crystal	symmetry	theory	result
Pb3O4	P21/c	DFT (LDA)	shear modulus (VRH average) 22.11 GPa; Young's modulus E in the Hill approximation 53.60 GPa; Poisson's ratio (Voigt–Reuss–Hill average) 0.212
ordered Mg$_{0.5}$Zn$_{0.5}$Se$_{0.5}$Te$_{0.5}$	No. 9	PET-OMAD-S (machine-learned potential)	shear modulus (VRH average) 17.51 GPa; Young's modulus E in the Hill approximation 46.66 GPa; Poisson's ratio (Voigt–Reuss–Hill average) 0.332; polycrystalline longitudinal sound velocity 3.930 km/s; aggregate shear-wave velocity V$_S$ 1.969 km/s; Debye temperature Θ$_D$ from the average sound velocity 218.6 K